HSE06 gives the P_Si-Ge_Si associate in beta-trisilicon tetranitride (space group P63/m, #176) (charge 0, spin 1/2, about C1 symmetry, nucleus: N with 2 Si at 1.70 to 1.71 Å and 1 Ge at 1.86 Å, 1.86 Å from the atom with the most spin) (remark: this charge is never the stable one) a principal component of A(¹⁴N) with the smallest absolute value of 13.8 MHz, a nitrogen-14 hyperfine interaction tensor eigenvalue with the middle absolute value of 14.0 MHz, a largest-magnitude principal value of the ¹⁴N hyperfine tensor of 18.1 MHz and a core-polarization contribution to the ¹⁴N isotropic hyperfine coupling constant of -0.84 MHz.

HSE06 at r2SCAN's lattice gives the N_O-In_Zn associate in ZnO (zinc(II) oxide) (0 charge state, C_3v configuration) an interatomic distance d_N–Zn from the defect N, averaged over 3 adjacent Zn atoms of 1.930 Å.

optB88-vdW//rev-vdW-DF2 gives the CHC(O)CHCO/Rh(100) adsorption system (remark: the same calculation in rev-vdW-DF2 missed its lab check) a reaction energy to form it from the gases CH4, H2O and H2 of 4.37 eV.

HSE06 gives the Cu_i-Y_Hf associate in monoclinic hafnium dioxide (charge -1, spin 1/2, about C1 symmetry, nucleus: O with 4 Hf at 2.10 to 2.32 Å and 1 Cu at 2.19 Å, 2.19 Å from the atom with the most spin) (remark: this charge is never the stable one) a spin-up minus spin-down p occupation in the atom's PAW sphere of 0.047 electrons.

binary-encounter-Bethe (BEB) theory on G0W0 levels//ωB97X-D3(BJ) predicts that gaseous SiH3(NHMe) (name: (methylamino)silane) (remark: not checked against measurements) has a total ionisation cross section σ_ion for 70 eV electrons of 10.1 Å², a total ionisation cross section σ_ion for 100 eV electrons of 9.63 Å², a total ionisation cross section σ_ion for 200 eV electrons of 7.45 Å², a total ionisation cross section σ_ion for 500 eV electrons of 4.28 Å² and a total ionisation cross section σ_ion for 1000 eV electrons of 2.57 Å².

r2SCAN+rVV10//rev-vdW-DF2 predicts that Al(N(CH3)2)(dmap) adsorbed on Al/Cu-terminated η2-CuAl(001) (axes b < c < a) (dmap: 1-dimethylamino-2-propoxide) (remark: the same calculation in rev-vdW-DF2 missed its lab check) has an E_form (ref. Al(s), CH4(g), H2O(g), NH3(g), H2(g)) of 2.97 eV.

HSE06 ΔSCF on r2SCAN geometries predicts that an O atom (neighbours In at 2.14 Å (which has 5 O), In at 2.15 Å (5 O), In at 2.26 Å (6 O), In at 2.40 Å (5 O); 2.37 Å from the defect) at an O vacancy (charge +2; the missing O was bonded to 4 In; nearest metals In at 2.1 Å, In at 2.2 Å, In at 2.5 Å, In at 2.6 Å and Zn at 3.4 Å) in amorphous In-Ga-Zn oxide (In:Ga:Zn = 10:1:1) (remark: not checked against measurements; a learned potential made the glass; without the cell's charged background, about 0.2 eV higher per unit of positive charge) has a ΔEB(O 1s) with respect to the pristine-film O average of 0.22 eV.

r2SCAN+rVV10 predicts that one Kr atom in ZrSiO4 in the amorphous state (at one cell's bottleneck, in a ring of 2 Zr, 4 Si and 6 O atoms, centred 1.66 Å from the nearest atom of the undisturbed glass, closest contact Kr to O 2.57 Å, at the transition state) (remark: a learned potential made the glass; bonds of the glass change) has a guest harm. vib. freq. (highest, glass fixed) of 240 cm⁻¹ and a 2nd highest harmonic frequency from the guest-only partial Hessian of 140 cm⁻¹.

PBEsol ΔSCF on r2SCAN geometries predicts that the Va_Ge-N_Ge associate in Ge (germanium) (at the measured lattice, charge -1, atom: N with 3 Ge at 1.95 to 1.96 Å, part of the defect) (remark: such values missed their lab check; the ground state's spin is unsure; one k-point can split like atoms by about 0.3 eV; less sure, as charge may have moved towards the hole) has a N 1s core-level binding energy shift relative to substitutional N on the Ge site in charge state -1 of 0.24 eV.

optB88-vdW on rev-vdW-DF2 geometries gives an ordered monolayer of the carboxylic acid C12H24O2 (R-COOH → RCOO* + H*, R = undecyl, H* on a surface anion) on ZrO2(-111) (monoclinic, clean surface) (2-molecule cell, 4.51 molecules/nm²) (remark: this kind of calculation missed its lab check; such changes were mostly too negative) a WF shift vs. uncoated substrate (flat-band vacuum-level step) of -1.24 eV.

rev-vdW-DF2 gives the dissociation of adsorbed CH3CH2I into adsorbed CH2CH2I and H on CO-precovered Mo(110) (10.7 CO per nm²) (1.12 nm² surface supercell) (remark: not checked against measurements) a reaction energy for separately adsorbed reactants and products of 0.81 eV.

RPBE ΔSCF on r2SCAN+rVV10 geometries predicts that an N atom (in a molecule with no bond to the surface; bonded to 2 C and Si) of intact adsorbed SiH3(NiPr2) on adsorbate-free Ir (111) facet (adsorption density 0.98 nm⁻²) (remark: its lab check passed, but had no case like this; at best metastable, as a reacted form is lower) has a N 1s core-level binding energy relative to EF (calibrated against one experimental peak) of 397.45 eV.